Simulation summary

crystal & case & method & remark & result \\
\hline
Cu2O(100) with 5.6 bridging OH per nm² (a model of copper's native oxide), carrying the product of O-H* + RuCpEt(CO)2 → O-RuEt(CO)2* + CpH & reaction RuEt(CO)2* + H2 → RuH(CO)2* + C2H6, 1.43 nm² cell & r2SCAN+rVV10 & the precursor's own reaction is doubtful & q$_{Bader}$ of the reacting Ru atom at the transition state 0.89 e; q$_{Bader}$ of the reacting C atom at the transition state -0.14 e \\
clean ruthenium (0001) surface & reaction Cu(hfac)2 → C10HCuF12O4* + H* (by C-H scission; Cu(hfac)2 = bis(hexafluoroacetylacetonato)copper), lateral cell area: 1.57 nm² & r2SCAN+rVV10 & - & q$_{Bader}$ of the reacting Ru atom at the transition state 0.11 e; q$_{Bader}$ of the reacting C atom at the transition state -0.39 e; q$_{Bader}$ of the reacting H atom at the transition state 0.01 e \\
methylated amorphous SiO2 (a model of SiOCH), with 2.8 Si-CH3 and 1.4 OH per nm², carrying the product of O-H* + Ru(acac)2(CO)2 → O-Ru(acac)(CO)2* + Hacac & reaction Ru(acac)(CO)2* + H2 → RuH(CO)2* + Hacac, 1.45 nm² cell & r2SCAN+rVV10 & one patch of a glass that a learned potential made; the slab may have a lower form & q$_{Bader}$ of the reacting Ru atom at the transition state 1.25 e \\
model ruthenium native oxide, disordered RuO$_2$ on Ru(0001), OH density 3.8 per nm² & reaction C2H3O2* → C2H3O* + O* at a full inhibitor layer of acetic acid (bound by AcOH + OH* → C2H3O2* + H2O; 3.8 per nm²), lateral cell area: 1.57 nm² & r2SCAN+rVV10 & one patch of a glass that a learned potential made & q$_{Bader}$ of the reacting Ru atom at the transition state 1.36 e; q$_{Bader}$ of the reacting C atom at the transition state 1.14 e; q$_{Bader}$ of the reacting O atom at the transition state -0.78 e \\
clean copper (111) surface & reaction Ru(PhEt)(Et-chd) → Ru(PhEt)* + Et-chd* (Ru(PhEt)(Et-chd) = (1-ethyl-1,4-cyclohexadiene)(ethylbenzene)ruthenium) at a full inhibitor layer of acetylacetone (enol) (bound by Hacac → C5H7O2* + ½ H2; 2.7 per nm²), lateral cell area: 1.48 nm² & r2SCAN+rVV10 & a spectator ligand has slipped on or left its metal; an unconfirmed saddle; the inhibitors move aside, over an unknown barrier & q$_{Bader}$ of the reacting Ru atom at the transition state 0.32 e \\
amorphous WO3 with 4.1 OH per nm² (a model of tungsten's native oxide), carrying the product of O-H* + Ru(C6H6)(chd) → O-Ru(C6H6)(chd·H)* & reaction Ru(C6H6)(chd·H)* + H2 → Ru(chd·H)(H2)* + C6H6 (with the co-reactant's H-H bond parted), lateral cell area: 1.46 nm² & r2SCAN+rVV10 & an unconfirmed saddle; one patch of a glass that a learned potential made & q$_{Bader}$ of the reacting Ru atom at the transition state 0.91 e \\
GaN(0001) with 3/4 ML OH and 1/4 ML H$_2$O on the top-layer Ga atoms & reaction O-H* + RuO4 → O-RuO3(OH)*, lateral cell area: 1.05 nm² & r2SCAN+rVV10 & other bonds change too; the polar slab has an unscreened field; the slab has a lower form & q$_{Bader}$ of the reacting Ru atom at the transition state 2.47 e \\
bare TiC(100) & reaction Ru(dmbd)(CO)3 → Ru(dmbd)(CO)2* + CO* (Ru(dmbd)(CO)3 = tricarbonyl(2,3-dimethylbutadiene)ruthenium), 1.21 nm² cell & r2SCAN+rVV10 & - & q$_{Bader}$ of the reacting Ru atom at the transition state 0.74 e \\